Calculated properties

Al on Si's site next to Al on Si's site in HfSiO4 (space group I41/amd) (charge -1, spin 1/2, about Cs symmetry, nucleus: O with 1 Al at 1.73 Å and 2 Hf at 2.04 to 2.18 Å, 2.75 Å from the atom with the most spin, mean of 2 alike) was studied in r2SCAN on HSE06 geometries (remark: this charge is never the stable one), where its eQV_zz/h at the ¹⁷O nucleus equals -0.69 MHz and its net spin within the atom's Voronoi cell equals 0.069 electrons.
An O atom (neighbours Zn at 1.90 Å (which has 3 O), Zn at 1.91 Å (3 O), Zn at 1.98 Å (5 O), In at 2.23 Å (5 O); 3.08 Å from the defect) at an O vacancy (charge +2; the missing O was bonded to 4 Zn; nearest metals Zn at 2.5 Å, Zn at 2.6 Å, Zn at 2.6 Å, Zn at 2.9 Å and Zn at 3.0 Å) in amorphous In-Ga-Zn oxide (In:Ga:Zn = 5:1:6) was studied in r2SCAN with half a core hole (remark: such values missed their lab check; a learned potential made the glass), where its O K-edge absorption onset shift relative to the same atom without the defect equals 0.22 eV and its shift of the intensity-weighted mean energy of the O K-edge absorption vs. the same atom with the defect absent equals 0.11 eV.
the reaction in which aqueous H2O2 retains its O–O bond while splitting the Sn–N bond of a SnF3-NHSn(OH)3 cluster mimicking an oxidized tin nitride surface (3 additional explicit waters, etchant concentration 1 mol/L, via initial coordination of the entering group to the metal) was studied in ωB97M-V/SMD//B3LYP-D4 (remark: this method missed its lab check; the change with temperature is unreliable; the metal has fewer neighbors than in many solids, so may react far more easily than its film; the metal may hold too few waters; ωB97M-V's barriers on metals are below measured ones; forms with a further bridge, which can be much lower, were left out), where its activation free energy at 80 °C (largest rise from the reactants or any earlier minimum) equals 82.2 kJ mol⁻¹ and its log10 k (Eyring, per bond, k in s⁻¹, 80 °C, 1 M etchant) equals 0.7.
the decomposition of AlCl3* to AlCl2* + Cl* over Al/Rh-terminated RhAl(110) in the presence of preadsorbed atomic fluorine (11.9 atoms/nm²) (slab area 1.01 × 10⁻¹⁴ cm² per cell) was studied in r2SCAN+rVV10//rev-vdW-DF2 (remark: the same calculation in rev-vdW-DF2 missed its lab check on clean surfaces' barriers; the surface itself rearranges; counts from the reactant's rearranged layer; may include a further rebuilding of the surface; it binds differently on the clean surface), where its ΔΔE_TS (covered − clean, each vs. gas phase) equals 0.25 eV.
Within r²SCAN, the titanium silicide Ti5Si3 (space group P63/mcm, #193) (Mn5Si3-type, uniaxial tension along [0001], other stress components relaxed) (remark: run without spin, though a magnetic state lies lower at the highest stress) is found to have a frequency of the softest non-translational phonon mode in a small supercell under 5% tensile strain (negative values denote imaginary modes) of 2.43 THz and a frequency of the softest non-translational phonon mode in a small supercell under 7.5% tensile strain (negative values denote imaginary modes) of 1.93 THz.
Within ωB97M-V//ωB97X-D3(BJ), gaseous NiMe(cod) (name: (1,5-cyclooctadiene)(methyl)nickel) (remark: not checked against measurements) is found to have an adiabatic electron affinity (AEA) for forming the rearranged anion of 0.18 eV.
Within r²SCAN, cobalt interstitial in amorphous ZrSiO4 (charge state q = +3, lowest-energy site per supercell, averaged over supercells) (remark: a learned potential made the glass) is found to have a Q_B(Co) of 1.65 e and a net spin moment of 4 Bohr magnetons.
A Ga atom (bonded to 5 O at 1.86 to 1.98 Å) (the lower in coupling of 2 such) in amorphous In-Ga oxide (In:Ga = 1:5) (defect-free, quenched sample 7) was studied in HSE06 on r2SCAN geometries (remark: such values missed their lab check; a learned potential made the glass), where its C_Q (e²qQ/h) of ⁷¹Ga equals -16.8 MHz.
Within rev-vdW-DF2, the band of the antisymmetric Ta-Cl stretch of Cl bonded to Mo and Ta (mixed with the symmetric Mo-Cl stretch of Cl bonded to three Mo; one mode per cell) at the reacting site after the step TaCl5 → TaCl4* + Cl* on bare Mo(110) (1.1 nm² cell) (remark: the product may have lower forms) is found to have an average length of the bonds undergoing the stretching vibration of 2.425 angstrom.
lanthanum-doped, cation-deficient ZnO, hexagonal BN-like polymorph with planarity enforced, 8.33% dopant and 4.17% compensating vacancies on cation sites (0 GPa, Zn42La4O48 quasirandom supercell, single configuration) was studied in r2SCAN+rVV10, where its cell volume normalised by the number of cation sites equals 23.49 Å^3 and its lattice parameter ratio c/a equals 1.330.
An O atom (bonded to 2 In and 1 Zn; 2.70 Å from the defect) at an O vacancy holding one H (charge -1; as H on metal; the missing O was bonded to 3 In and 1 Zn; nearest metals In at 1.6 Å, In at 2.0 Å, Zn at 2.3 Å, In at 2.7 Å and In at 3.6 Å) in non-crystalline In-Zn oxide of metal composition In:Zn = 1:3 was studied in r²SCAN (remark: not checked against measurements; a learned potential made the glass; it may ionize in a larger cell; metals trap two of the electrons, and in HSE06 such forms are almost never as stable as charge +1; without the cell's charged background, about 0.2 eV higher per unit of positive charge; with the core hole its sign may differ), where its ΔE_B(O 1s, initial state) with respect to the pristine-film O average equals -0.62 eV and its initial-state O 1s core-level binding energy shift relative to the same atom in the defect-free structure equals -0.17 eV.
Within ωB97M-V//ωB97X-D3(BJ), gaseous SnF4(C2H4) (name: (ethylene)tetrafluorotin) (remark: not checked against measurements) is found to have an adiabatic electron affinity (anion is a weakly bound complex of fragments) of 2.23 eV and a negative-ion vertical detachment energy (ion made up of loosely held fragments) of 3.90 eV.